First-principles data

1. monoclinic gold scandium ruthenium oxide Au2ScRuO6 (space group Pc, #7): DFT (r2SCAN) formation energy -1.35 eV/atom
2. trigonal barium nickel iridium oxide BaNi3Ir2O12 (space group P-3, #147), (10-10) surface plane: DFT (r2SCAN) surface energy 0.93 J/m2
3. orthorhombic silicon(IV) iodide (SiI4) (space group Pbcn, #60): hybrid DFT (HSE06) theoretical least direct gap 3.68 eV
4. Sr2TiSiO6 (space group Fm-3m): DFT (r2SCAN) formation energy -3.28 eV/atom
5. monoclinic titanium ruthenium oxide TiRuO4 (space group P2/c, #13): DFT (r2SCAN) magnetic moment 0.00 μB/atom
6. hexagonal lutetium zirconium manganese boride LuZrMnB6 (space group P6mm, #183): PBEsol+DMFT at 600 K with a fixed double counting magnetic ions' share of the states at the poorer edge of the gap by DMFT, taken as 0 if there is no gap or a wide band sets it 0.00 %, mean lasting moment of the Mn atoms by DMFT 2.00 μB
7. tetragonal gold indium telluride AuInTe2 (space group I-42d, #122): r²SCAN+rVV10 density 7.18 g/cm³, energy above competing phases 41 meV/atom, cohesive energy 3.11 eV/atom
8. monoclinic intermetallic Hf2Cu7 (space group C2/m, #12), nonmagnetic calculation: DFT (r2SCAN) volume 13.5 Å³/atom
9. orthorhombic intermetallic La3Rh2Pt (space group Pnma, #62): DFT (r2SCAN) formation energy -0.93 eV/atom
10. In4SnSb2Se (space group I-42m), start: HSE06: G₀W₀@HSE06 with spin-orbit coupling margin of the class by G0W0 0.05 eV, inversion energy by G0W0 (negative if inverted) 0.05 eV
11. trigonal intermetallic VWCu2 (space group P-3, #147): DFT (r2SCAN) formation energy 0.00 eV/atom
12. Ni2MoS5 (space group P3m1): r²SCAN+rVV10 volume 16.2 Å³/atom
13. TcMn2C (space group P63/mmc): DFT (r2SCAN) volume 11.0 Å³/atom
14. trigonal Y2ZnAs2Se (space group P3m1, #156): r²SCAN+rVV10 density 5.48 g/cm³, energy above competing phases 5 meV/atom, cohesive energy 4.69 eV/atom, states at Fermi level 0.05 per eV per atom
15. tetragonal intermetallic MoCr2Mn2 (space group I4/mmm, #139), (2 1 5) surface plane: r²SCAN+rVV10 surface energy 2.65 J/m2
16. monoclinic ScTaON2 (space group C2/m, #12): DFT (r2SCAN) volume 12.5 Å³/atom
17. tetragonal gold tin oxide Au2SnO4 (space group I-4m2, #119): r²SCAN+rVV10 magnetic moment 0.00 μB/atom
18. tetragonal iron silicide Fe9Si (space group I41/a, #88): DFT (r2SCAN) density 7.62 g/cm³, energy above competing phases 0 meV/atom, cohesive energy 4.77 eV/atom, states at Fermi level 0.45 per eV per atom [experimental value: Fe0.9Si0.1 (disordered bcc solid solution, Im-3m): density 7.55 g/cm³ (298 K, approximate value)]
19. tetragonal intermetallic Zr2VBi (space group I4/mcm, #140), double counting: fixed, bands: pbesol, kelvin: 600: PBEsol+DMFT at 600 K with a fixed double counting, paramagnetic paramagnet's gap by DMFT 0.0 eV, paramagnet's largest lasting local moment along one axis by DMFT 2.54 μB, largest instantaneous local moment along one axis by DMFT 3.00 μB
20. orthorhombic platinum iridium bromide PtIrBr7 (space group C222, #21): r²SCAN+rVV10 theoretical least direct gap 1.21 eV
21. hexagonal cobalt beryllium boride Co2BeB (space group P-6m2, #187), double counting: fixed, bands: pbesol, kelvin: 600: PBEsol+DMFT at 600 K with a fixed double counting magnetic ions' share of the states at the poorer edge of the gap by DMFT, taken as 0 if there is no gap or a wide band sets it 0.00 %
22. monoclinic cadmium zinc antimonide CdZnSb2 (space group P21/m, #11), (1 1 -4) surface plane: DFT (r2SCAN) surface energy 0.34 J/m2
23. triclinic NaMoSi2O6 (space group P-1, #2): DFT (r2SCAN) largest atomic moment 0.57 μB, magnetisation 0.11 T
24. monoclinic bismuth copper cobalt oxide Bi2CuCoO6 (space group Cm, #8): r²SCAN+U+rVV10 volume 13.6 Å³/atom